hexagonal SrNi3Al2 (space group P6/mmm), Zn atom occupying an Al lattice site, substituted fraction x = 1/12 by r2SCAN+SOC => DOS within ~0.4 eV of EF 0.425 states/eV per atom
SrYPt2P2 (space group P-3m1) by vdW-DF-cx => DOS within ~0.4 eV of EF 0.344 states/eV per atom
H-phase Ti2AlN, Li atom occupying an Al lattice site, substituted fraction x = 1/8 by r2SCAN meta-GGA => DOS within ~0.4 eV of EF 0.467 states/eV per atom
hexagonal LaYIn6 (space group P-6m2) by OFR2 => DOS within ~0.4 eV of EF 0.397 states/eV per atom
hexagonal trivanadium tetrasulfide (space group P63/m), Cl atom occupying a S lattice site (4-fold site), substituted fraction x = 1/16 by HSE06 hybrid DFT => DOS within ~0.4 eV of EF 0.174 states/eV per atom
Zr4RuPd (space group P4/mmm), neutral Pd-on-Ru antisite, 24-atom cell by r2SCAN meta-GGA => DOS within ~0.4 eV of EF 0.743 states/eV per atom
hexagonal SrHfCu4Al2 (space group P-6m2), neutral antisite Hf on the Cu sublattice (11-fold site), 32-atom supercell by HSE06 hybrid DFT => DOS within ~0.4 eV of EF 0.427 states/eV per atom
tetragonal LaFeCoB2 (space group I-4m2), neutral La monovacancy, 25-atom supercell by r2SCAN+rVV10 => DOS within ~0.4 eV of EF 0.589 states/eV per atom
monoclinic CaLa2Cu2Al7 (space group C2/m), neutral antisite Ca on the La sublattice, 36-atom supercell by HSE06 hybrid DFT => DOS within ~0.4 eV of EF 0.343 states/eV per atom
tetragonal Ca2GaBi4 (space group I4/mmm), neutral antisite Bi on the Ca sublattice, 28-atom supercell by HSE06 hybrid DFT => DOS within ~0.4 eV of EF 0.362 states/eV per atom
Zr3AlC2 MAX phase (space group P63/mmc), Mn substituting for Zr (6-fold site), 1 in 18 by HSE06 hybrid DFT => DOS within ~0.4 eV of EF 0.228 states/eV per atom
monoclinic CoPdNi2Si4 (space group Pm) by mBEEF => DOS within ~0.4 eV of EF 0.260 states/eV per atom